Calculated properties

## Ge9Si (Cm, monoclinic), Sb(Ge) (site 3 of 9), 1/27 substitution
LDA results
substitution energy E_sub: 0.86 eV

## ScGaN2 (R-3m, rhombohedral)
PET-OMAD-S (machine-learned potential) results
cell volume per atom: 10.3 Å³/atom

## C54-titanium disilicide, V(Si)^0, 36-atom host supercell
PBEsol results
average outward displacement of the defect's nearest neighbors: -0.025 angstrom
max. displacement of host atoms: 0.108 angstrom

## Hf2SnS2Se4 (Cm, monoclinic)
r2SCAN+D3(BJ) results
cell volume per atom: 24.7 Å³/atom

## 4H-tin disulfide, 2D sheet, 3L
rSCAN results
EA: 5.32 eV
lab value: SnS2 (P-3m1): electron affinity = 4.16 eV (single crystal, 300 K, slight surface contamination, possible band bending, XPS and IPES)

## aluminum diboride, film, in (11-20) orientation,, ~8 Å thick
WC results
N(E) within ~0.2 eV of EF: 0.176 states/eV per atom

## MgGeTiSnO6 (R3, rhombohedral)
HSE06 results
calculated electronic band gap: 2.30 eV

## AgCdSb3 (I4mm, tetragonal)
r2SCAN+SOC results
N(E) within ~0.2 eV of EF: 0.394 states/eV per atom

## Ni3Sn2Sb2 (C2/m, monoclinic), Si(Sb), with 10% silicon and -1% equibiaxial strain parallel to (001) in the ordered crystal's frame
PBE results
cell length a: 12.22 angstrom
b-axis length: 4.054 angstrom
c lattice constant: 5.295 angstrom
mean distance between the dopant and its 5 nearest neighbours: 2.473 angstrom
change in average atomic volume: -1.075 %

## Mg5S4Te(11-20) surface (R-3m, rhombohedral), slab thickness = 3.8 Å
PBEsol results
specific surface energy: 0.59 J/m2

## B4Sb3As (P-43m)
PBEsol results
Voigt–Reuss–Hill shear modulus: 93.89 GPa
VRH Young's modulus: 220.2 GPa
mixing enthalpy with respect to F-43m BSb and F-43m BAs: 41.09 meV/atom
Poisson's ratio νH in the Hill approximation: 0.173
Vickers hardness (empirical model): 14.18 GPa
vL (polycrystal): 6.293 km s⁻¹

## SbVS4 (P-6m2), Mo substituting for V, 1 in 4
PET-OMat-S (machine-learned potential) results
remark: doubtful: it includes the strain energy of another functional's geometry
substitution energy E_sub: 0.17 eV

## GaAl5N3As3 (P3m1), neutral N vacancy (site 2 of 3), 48-atom cell
PBE+D4 results
N(E) within ~0.4 eV of EF: 0.148 states/eV per atom

## CoIr2 (C2/c, monoclinic)
PBEsol results
remark: doubtful
magnetic moment per atom: 0.09 μB per atom

## W4Mo(0001) surface (R-3m, rhombohedral), slab thickness = 4.5 Å
EAM (force field) results
specific surface energy: 3.36 J/m2

## Ti2Fe3Ga (P63/mmc, hexagonal)
SevenNet-0 (machine-learned potential) results
cell volume per atom: 13.2 Å³/atom